Relaxed structures from a DFT study of the reaction AlMe2(OiPr) → AlMe(OiPr)* + Me* (dissociative adsorption) on bare amorphous InGaZnO4

They can include metastable forms, forms that only their symmetry keeps from distorting, and reference structures, such as a clean host or a free molecule. Many lattices were held, and may come from another functional. Learned potentials proposed many of the starting structures, and made any amorphous part.

A slab (1 Al, 5 C, 12 Ga, 19 H, 12 In, 52 O and 12 Zn atoms), relaxed in r2SCAN+rVV10 with the first 49 atoms held:
113
Lattice="10.829 0 0 0.3179 10.7511 0 0 0 30" pbc="T T F"
H 6.159 1.301 6.038
H 9.985 6.903 6
O 6.706 1.677 6.732
H 1.831 8.44 6.737
O 10.09 6.826 6.95
O 8.868 9.608 7.05
H 6.772 5.285 7.134
O 2.513 8.651 7.381
H 3.297 10.146 7.561
Zn 3.717 7.121 7.902
Zn 6.086 3.032 8.03
O 6.423 4.947 7.963
O 2.601 5.678 8.016
In 7.698 0.346 8.124
Zn 0.766 6.134 8.088
Ga 9.493 8.29 8.071
O 3.888 10.652 8.162
O 5.386 7.717 8.442
O 4.489 2.702 9.114
O 0.259 7.92 9.051
O 1.716 3.176 9.243
Zn 1.709 9.127 9.236
Ga 4.83 9.322 9.173
O 7.258 2.042 9.269
In 2.622 1.39 9.402
H 9.552 5.044 9.396
O 10.501 5.272 9.447
O 6.345 10.305 9.376
O 8.415 7.617 9.45
In 3.377 4.463 9.578
In 6.727 6.307 9.645
O 9.246 10.389 9.787
O 0.994 0.127 9.881
O 3.435 8.629 10.243
In 5.629 1.426 10.6
O 8.09 4.944 10.619
O 4.987 5.459 10.582
Ga 10.218 0.599 10.681
O 9.913 2.411 10.734
Zn 8.079 2.971 10.749
In 10.23 7.105 10.838
In 7.68 9.351 10.783
In 0.573 3.853 10.89
O 3.678 0.929 11.12
O 2.184 5.177 11.183
Zn 4.381 7.154 11.381
O 6.287 7.765 11.385
O 6.467 2.804 11.964
Zn 2.419 8.977 11.968
O 0.578 8.475 11.918
O 6.665 0.128 11.966
O 10.425 5.556 12.21
Zn 5.716 4.575 12.29
O 1.507 2.465 12.358
Ga 8.683 5.022 12.441
O 8.768 8.318 12.419
O 9.987 0.327 12.54
Ga 2.891 1.253 12.83
O 3.184 7.315 12.868
Ga 10.254 9.309 13.069
In 2.373 5.394 13.225
O 7.159 5.727 13.189
Ga 7.088 7.589 13.21
O 9.01 3.398 13.266
O 2.774 10.245 13.381
In 6.379 1.205 13.64
In 10.682 2.077 13.617
O 4.278 4.603 13.6
O 5.715 8.721 13.831
O 4.336 1.693 13.904
Zn 3.876 8.571 14.205
O 1.199 4.758 14.798
O 1.454 1.602 14.921
O 6.53 2.906 14.928
Ga 4.696 3.31 14.852
O 10.694 9.583 14.884
Ga 8.285 3.332 15.013
O 7.776 7.829 15.109
Zn 1.91 10.485 15.221
O 7.406 10.705 15.224
Zn 8.947 0.06 15.386
O 9.401 1.885 15.354
Ga 6.463 9.142 15.49
O 2.525 8.41 15.609
O 8.861 4.905 15.738
Zn 0.711 8.01 15.783
Ga 10.71 5.07 16.135
In 1.961 3.144 16.222
O 3.916 3.417 16.449
Ga 8.389 6.648 16.392
O 10.316 6.861 16.481
O 5.067 9.096 16.592
Al 3.449 8.839 17.133
O 2.441 10.35 17.181
O 0.48 3.902 17.35
H 1.417 1.423 17.799
H 6.477 6.104 17.941
H 3.934 1.391 17.983
C 7.409 6.661 18.068
C 1.95 0.555 18.233
H 3.592 6.623 18.394
H 7.151 7.677 18.377
C 3.151 7.603 18.61
C 3.297 0.991 18.776
H 2.09 7.431 18.828
H 8 6.185 18.852
H 0.406 10.411 18.863
H 3.805 0.139 19.242
C 1.352 10.74 19.303
H 3.171 1.766 19.537
H 3.611 7.954 19.541
H 1.822 9.884 19.793
H 0.815 0.748 20.057

A slab (1 Al, 5 C, 12 Ga, 19 H, 12 In, 52 O and 12 Zn atoms), relaxed in r2SCAN+rVV10 with the first 49 atoms held:
113
Lattice="10.829 0 0 0.3179 10.7511 0 0 0 30" pbc="T T F"
H 6.159 1.301 6.038
H 9.985 6.903 6
O 6.706 1.677 6.732
H 1.831 8.44 6.737
O 10.09 6.826 6.95
O 8.868 9.608 7.05
H 6.772 5.285 7.134
O 2.513 8.651 7.381
H 3.297 10.146 7.561
Zn 3.717 7.121 7.902
Zn 6.086 3.032 8.03
O 6.423 4.947 7.963
O 2.601 5.678 8.016
In 7.698 0.346 8.124
Zn 0.766 6.134 8.088
Ga 9.493 8.29 8.071
O 3.888 10.652 8.162
O 5.386 7.717 8.442
O 4.489 2.702 9.114
O 0.259 7.92 9.051
O 1.716 3.176 9.243
Zn 1.709 9.127 9.236
Ga 4.83 9.322 9.173
O 7.258 2.042 9.269
In 2.622 1.39 9.402
H 9.552 5.044 9.396
O 10.501 5.272 9.447
O 6.345 10.305 9.376
O 8.415 7.617 9.45
In 3.377 4.463 9.578
In 6.727 6.307 9.645
O 9.246 10.389 9.787
O 0.994 0.127 9.881
O 3.435 8.629 10.243
In 5.629 1.426 10.6
O 8.09 4.944 10.619
O 4.987 5.459 10.582
Ga 10.218 0.599 10.681
O 9.913 2.411 10.734
Zn 8.079 2.971 10.749
In 10.23 7.105 10.838
In 7.68 9.351 10.783
In 0.573 3.853 10.89
O 3.678 0.929 11.12
O 2.184 5.177 11.183
Zn 4.381 7.154 11.381
O 6.287 7.765 11.385
O 6.467 2.804 11.964
Zn 2.419 8.977 11.968
O 0.577 8.477 11.916
O 6.663 0.128 11.966
O 10.426 5.558 12.211
Zn 5.719 4.575 12.29
O 1.509 2.468 12.362
Ga 8.684 5.026 12.439
O 8.766 8.318 12.42
O 9.986 0.328 12.537
Ga 2.893 1.254 12.829
O 3.186 7.315 12.872
Ga 10.25 9.311 13.067
In 2.381 5.388 13.225
O 7.16 5.728 13.189
Ga 7.088 7.59 13.212
O 9.008 3.4 13.259
O 2.771 10.249 13.377
In 6.383 1.205 13.643
In 10.677 2.077 13.61
O 4.285 4.601 13.602
O 5.723 8.729 13.834
O 4.336 1.693 13.908
Zn 3.88 8.597 14.185
O 1.216 4.745 14.8
O 1.438 1.586 14.926
O 6.531 2.908 14.928
Ga 4.698 3.31 14.859
O 10.691 9.574 14.879
Ga 8.284 3.337 15.007
O 7.772 7.824 15.117
Zn 1.892 10.48 15.237
O 7.418 10.704 15.225
O 9.397 1.889 15.347
Zn 8.96 0.059 15.419
Ga 6.467 9.148 15.496
O 2.527 8.468 15.597
O 8.87 4.908 15.73
Zn 0.725 8 15.759
Ga 10.722 5.056 16.125
In 1.973 3.109 16.229
Ga 8.405 6.647 16.392
O 3.918 3.431 16.455
O 10.339 6.852 16.47
O 5.07 9.113 16.599
Al 3.449 8.885 17.133
O 0.469 3.869 17.333
O 2.475 10.418 17.251
H 10.626 0.981 17.379
H 10.692 9.982 17.741
H 6.623 5.96 18.038
C 10.78 0.183 18.117
C 7.459 6.661 18.09
H 3.505 6.639 18.334
H 7.055 7.649 18.319
C 1.431 0.034 18.438
H 1.638 2.202 18.56
C 3.08 7.621 18.574
H 2.01 7.46 18.755
H 8.129 6.348 18.893
H 10.211 0.452 19.011
H 3.096 1.279 19.034
C 2.005 1.296 19.059
H 1.869 9.962 19.155
H 3.517 7.924 19.532
H 1.68 1.388 20.099

A slab (1 Al, 5 C, 12 Ga, 19 H, 12 In, 52 O and 12 Zn atoms), relaxed in r2SCAN+rVV10 with the first 49 atoms held:
113
Lattice="10.829 0 0 0.3179 10.7511 0 0 0 30" pbc="T T F"
H 6.159 1.301 6.038
H 9.985 6.903 6
O 6.706 1.677 6.732
H 1.832 8.44 6.737
O 10.09 6.826 6.95
O 8.868 9.608 7.05
H 6.772 5.285 7.134
O 2.513 8.651 7.381
H 3.297 10.146 7.561
Zn 3.717 7.121 7.902
Zn 6.086 3.032 8.03
O 6.423 4.947 7.963
O 2.601 5.678 8.016
In 7.698 0.346 8.124
Zn 0.766 6.134 8.088
Ga 9.493 8.29 8.071
O 3.888 10.652 8.162
O 5.386 7.717 8.442
O 4.489 2.702 9.114
O 0.259 7.92 9.051
O 1.716 3.176 9.243
Zn 1.709 9.127 9.236
Ga 4.83 9.322 9.173
O 7.258 2.042 9.269
In 2.622 1.39 9.402
H 9.552 5.044 9.396
O 10.501 5.272 9.447
O 8.415 7.617 9.45
O 6.345 10.305 9.376
In 3.377 4.463 9.578
In 6.727 6.307 9.645
O 9.246 10.39 9.787
O 0.994 0.127 9.881
O 3.435 8.628 10.243
In 5.629 1.426 10.6
O 8.09 4.944 10.619
O 4.987 5.459 10.582
Ga 10.218 0.599 10.681
O 9.913 2.411 10.734
Zn 8.079 2.971 10.749
In 10.23 7.105 10.838
In 7.68 9.351 10.783
In 0.573 3.853 10.89
O 3.678 0.929 11.12
O 2.184 5.177 11.183
Zn 4.381 7.154 11.381
O 6.286 7.765 11.385
O 6.467 2.804 11.964
Zn 2.419 8.978 11.968
O 6.533 0.06 12.026
O 0.606 8.439 11.972
O 10.42 5.523 12.18
O 8.83 8.317 12.191
Zn 5.693 4.55 12.266
O 1.539 2.429 12.384
Ga 8.697 4.99 12.409
O 10.034 0.351 12.578
Ga 2.933 1.24 12.795
O 3.242 7.306 12.941
Ga 7.149 7.499 13.122
Ga 10.222 9.3 13.085
In 2.353 5.366 13.23
O 7.154 5.628 13.191
O 8.962 3.368 13.29
O 2.924 10.224 13.304
O 4.243 4.561 13.526
In 6.383 1.167 13.71
In 10.749 2.227 13.71
O 4.31 1.643 13.981
O 5.881 8.401 14.293
Zn 3.969 8.5 14.343
O 0.946 4.445 14.451
O 8.441 7.739 14.538
Ga 4.535 3.318 14.848
Ga 8.108 3.516 14.948
O 10.712 9.503 14.889
O 6.411 2.917 14.975
Zn 1.842 10.345 14.962
O 1.239 1.421 15.12
O 7.649 10.644 15.195
Ga 7.217 8.884 15.516
O 9.273 2.144 15.56
Zn 9.189 0.093 15.736
O 2.611 8.736 15.695
O 8.903 4.931 15.825
Zn 0.944 7.988 15.837
Ga 10.86 4.846 15.957
Ga 8.783 6.792 16.097
O 3.55 3.672 16.277
O 10.664 6.646 16.434
In 2.143 2.33 16.809
O 7.713 7.949 17.028
O 0.319 3.472 17.169
Al 9.711 2.416 17.3
O 9.957 0.641 17.514
H 10.368 8.696 17.858
H 3.132 10.683 17.912
H 1.13 9.493 18.139
H 7.336 2.802 18.236
C 2.625 0.911 18.357
H 8.274 9.759 18.439
C 8.347 3.139 18.494
H 8.33 4.232 18.491
C 10.954 9.326 18.538
C 10.22 10.635 18.744
H 3.532 1.256 18.856
H 1.82 0.825 19.087
C 8.783 10.401 19.168
H 7.923 0.59 19.271
H 10.423 0.483 19.505
H 8.523 2.833 19.533
H 11.047 8.772 19.476
H 8.757 9.88 20.129
